{"formula": "(100) t-hafnium oxide surface", "case": "film thickness 5.3 Å", "observed": "HfO2 (phase not stated): electron affinity 2.5 eV", "xc": "DFT-PBE", "conduction band minimum below the vacuum level [eV]": 2.08}
{"formula": "HfZrTi3N5", "sg": "Imm2", "xc": "DFT-PBEsol", "formation energy [eV per atom]": -1.92}
{"formula": "Ca2OsH6", "sg": "Fm-3m", "case": "(111) surface, 8.3 Å film", "xc": "DFT-r2SCAN", "IP [eV]": 3.90}
{"formula": "(11-20) rhombohedral SiTiN2 surface", "sg": "R-3m", "case": "film thickness 8.3 Å", "xc": "DFT-PBEsol", "average DOS within approximately ±0.2 eV of the Fermi level [states/eV per atom]": 0.394}